Formula & Symmetry & System & experiment & Functional & Remark & Computed Eg (direct) [eV] \\
\hline
lithium vanadium selenide LiVSe2 & R3m, no. 160 & (11-20) surface, 10.1 Å film & - & SCAN+rVV10 & - & 0.603 \\
HgPF6Br & P1, no. 1 & - & - & HSE06+D3 & - & 3.549 \\
potassium arsenide KAs & P212121, no. 19 & (001) surface, 17.3 Å film & - & r²SCAN+D3(BJ) & - & 1.173 \\
Hg2MgSSe2 & Cmc21, no. 36 & - & - & LDA & - & 0.219 \\
PdTl2ClBr3(010) slab & Amm2, no. 38 & 10.1 Å film & - & optB88-vdW & - & 1.237 \\
magnesium zinc nitride MgZn2N2 & P-3m1, no. 164 & (10-11) surface, 7.7 Å film & - & HSEsol & - & 1.445 \\
ZnLaPO(100) slab & P4/nmm, no. 129 & 6.0 Å film & bulk ZnLaPO (P4/nmm): band gap = 1.5 eV (approximate) & HSE06 & - & 1.543 \\
gallium orthovanadate (GaVO4) & C2/m, no. 12 & - & - & HSE06 & - & 3.988 \\
intermetallic NaSrBi & - & (10-10) film, about 7 Å thick (on the ordered crystal's own axes), with Ca for the outermost Sr & - & HSE06 & - & 0.713 \\
Al3As2Sb(100) slab & Pmn21, no. 31 & 12.4 Å film & - & HSE06 & - & 1.619 \\
Ga4InAsSb4 & Cm, no. 8 & - & - & r2SCAN & doubtful: the gap is so narrow that the bands may be crossed or inverted & 0.136 \\
lutetium yttrium oxide LuYO4 & Cm, no. 8 & (010) surface, 3.6 Å film & - & PBEsol & - & 2.837 \\